Simulation summary

Task: estimate the DD-PBE0 on HSE06 geometries result for Mg on Al's site next to N on O's site in α-Al2O3 (space group R-3c) (charge 0, spin 1, about C1 symmetry).
Answer: net spin on all the Al atoms 0.02 electrons, net spin on all the Mg atoms 0.02 electrons, net spin on all the N atoms 1.63 electrons and net spin on all the O atoms 0.34 electrons